DFT results

| Compound | Symmetry | Functional | Result |
|---|---|---|---|
| V2MoO8 | P1 | HSE06 | computed least direct gap 3.77 eV |
| cesium metatitanate (Cs2TiO3) | Cmcm | r2SCANh | computed least direct gap 4.90 eV; density 4.30 g/cm³; energy above competing phases 13 meV/atom |